Simulation summary

Formula, Space group, Theory, Formation energy from the elements [eV/atom]
NbP4O12, #15, r2SCAN, -2.30
Ta2CP, #194, r2SCAN, -0.83
BaCa2Ag3, #123, r2SCAN, -0.25
Sc8CTe4Se3, #166, r2SCAN, -1.45
MgZr2In, #139, r2SCAN, -0.24
AcAg3Sc4O12, Im-3, r2SCAN, -2.45
La6BiSb3Te2, #12, r2SCAN+rVV10, -1.63
CaAg2GeF8, #10, r2SCAN, -2.52
AcCm3(PO4)4, #8, r2SCAN, -3.16
Ac2BiScS6, #14, r2SCAN+rVV10, -1.96
MgRuIr2, #123, r2SCAN, -0.17
C10H22Br2N2, #15, r2SCAN+rVV10, -0.24